DFT results

HgAs2 [P-3m1] was studied in LDA, where its bulk modulus B_0 equals 51 GPa. Experiment gives SrTiP2O8 (phase not stated) an optical gap of 3.6 eV (UV absorption edge, UV-Vis absorption). SrTiP2O8 [C2/m] was studied in HSE12s, where its computed band gap equals 4.8 eV. Within WC, NaBiZr2O6 [R3] is found to have an effective mass of electrons of 0.67 mₑ. Within HSE06, Rb2BeO2 [Ibam] is found to have a computed band gap of 3.4 eV. Fr5CuO2Po [P4/mmm] was studied in N12-SX, where its computed band gap equals 1.3 eV. Within HSE06, CaSnSSe [Pmm2] (constrained to the SrSnSSe lattice) is found to have a computed minimum direct band gap of 0.727 eV. Within HSE06, Cr3Ru [Immm] is found to have an enthalpy of formation of 0.9 eV atom⁻¹. Within r2SCAN, Na4BaSb2 [R-3m] is found to have a static ε_r of 18. Within r2SCAN, InGeGaTe3 [P3m1] is found to have a D(E) averaged from about 0.2 eV below to about 0.2 eV above E_F of 0.337 states/eV per atom, a direction-averaged ω_p of 3.476 eV, a Drude ħω_p (ab-plane component) of 3.375 eV, a ħω_p,c of 3.670 eV, a ρ × λ (directional average) of 29.65 10⁻¹⁶ Ω m² and a product of resistivity and electron mean free path in the ab plane of 30.84 10⁻¹⁶ Ω m². BaCaZn2Al2 [P-3m1] was studied in LAK, where its D(E) averaged from about 0.2 eV below to about 0.2 eV above E_F equals 0.400 states/eV per atom. Within PBEsol, Sc3GaAlN5 [R3m] is found to have an enthalpy of formation of -1.4 eV atom⁻¹. Cu3Co4Ge2 [P-3m1] was studied in LDA, where its D(E) averaged from about 0.2 eV below to about 0.2 eV above E_F equals 0.891 states/eV per atom, its spin polarisation near the Fermi level equals -45.92 % and its maximum local spin moment equals 0.733 μ_B. Within SCAN, SrLiBi [P63/mmc] is found to have a cell volume per atom of 29 A^3/atom. Within BLYP, TaMnIrAl [F-43m] (uniaxial strain ∥ [111]: +1.5%) is found to have a cell volume per atom of 15 A^3/atom. ordered Sn0.125Si0.875 [Pmm2] was studied in HSE06, where its computed band gap equals 0.8 eV. LaPtNiSn [R3m] was studied in HSE06, where its cell volume per atom equals 21 A^3/atom. Within PBEsol+DMFT, MgRuGe2O6 [C2/m] is found to have a maximum long-time d-shell magnetic moment in the paramagnetic phase of 0.000 μ_B and a maximum equal-time d-shell moment of 0.935 μ_B. Within HSE06, RhLi2Ga [P4/mmm] (remark: doubtful: it includes the strain energy of another functional's geometry) is found to have an enthalpy of formation of -0.5 eV atom⁻¹. 1T-HfSe2 [P-3m1] (uniaxial strain ∥ [1-100]: +0.8%) was studied in vdW-DF3-opt1 (remark: without LO-TO splitting), where its highest-frequency Γ mode without LO–TO splitting equals 215 1/cm. Within PET-OMAD-S (machine-learned potential), Zr2N [R-3m] is found to have a G_H of 36.05 GPa, a VRH-averaged elastic modulus E of 99.60 GPa, an elastic stiffness c11 of 240.7 GPa, an elastic stiffness c12 of 90.36 GPa, an elastic stiffness c13 of 78.71 GPa and an elastic stiffness c33 of 285.8 GPa. Within PBEsol, YPt3Ge [P4mm] is found to have a D(E) averaged from about 0.2 eV below to about 0.2 eV above E_F of 0.419 states/eV per atom, a G_H of 52.14 GPa, a VRH-averaged elastic modulus E of 138.1 GPa, an elastic stiffness c11 of 207.1 GPa, an elastic stiffness c12 of 101.3 GPa and an elastic stiffness c13 of 88.42 GPa. Within r2SCAN, FeCo4Al3 [P4/mmm] is found to have a D(E) averaged from about 0.2 eV below to about 0.2 eV above E_F of 0.243 states/eV per atom, a spin polarisation near the Fermi level of 40.97 %, a G_H of 127.1 GPa, a VRH-averaged elastic modulus E of 312.3 GPa, an elastic stiffness c11 of 328.4 GPa and an elastic stiffness c12 of 119.2 GPa. Within PBEsol, InGaAsP [I212121] is found to have a lowest zone-centre optic mode frequency (negative when imaginary) of 65.60 1/cm, a mean phonon thermal conductivity κ_ph at a temperature of 300 K of 18.45 W/m·K and a mean κ_lat of the monoisotopic crystal at T = 300 K of 18.55 W/m·K. Within PBEsol, ZnAlBO4 [I-4] (external pressure of 4 GPa) is found to have a computed minimum direct band gap of 4.465 eV. CoIr5 [P4/mmm] was studied in PBEsol, where its total magnetic moment per atom equals 0.2 Bohr magnetons per atom. Within BEEF-vdW, CsAcSeTe [R3m] is found to have a cell volume per atom of 44 A^3/atom. AgAu2In [P4/mmm] was studied in SCAN (remark: doubtful: it includes the strain energy of another functional's geometry), where its excess enthalpy over a mechanical mixture of Pm-3m Ag3In and Pm-3m Au3In equals -67.59 meV per atom. Ni2CuAl [P4/mmm] was studied in EAM (force field) (remark: doubtful: it relaxed to a cell whose proportions differ from the given one's by over 8%), where its G_H equals 31.85 GPa, its VRH-averaged elastic modulus E equals 82.10 GPa, its elastic stiffness c11 equals 88.40 GPa, its elastic stiffness c12 equals 59.85 GPa, its elastic stiffness c13 equals 51.75 GPa and its elastic stiffness c33 equals 81.88 GPa. Within PBEsol, Cd2HgZnSe4 [P-4m2] is found to have an elastic stiffness c44 of 24.45 GPa, a ν_H of 0.357, a polycrystalline longitudinal sound velocity of 3.540 km/s, a polycrystalline shear wave velocity of 1.667 km/s and an elastic Debye temperature θ_D of 186.5 K. Au2Ag3 [Immm] was studied in SevenNet-l3i5 (machine-learned potential), where its lowest zone-centre optic mode frequency (negative when imaginary) equals 41.41 1/cm. Within LDA, HfNiSi [P4/nmm] is found to have a D(E) averaged from about 0.2 eV below to about 0.2 eV above E_F of 0.516 states/eV per atom. ScNbCo4 [F-43m] (+2% biaxial strain in the (110) plane) was studied in rMS-RPBEl, where its cell volume per atom equals 13 A^3/atom.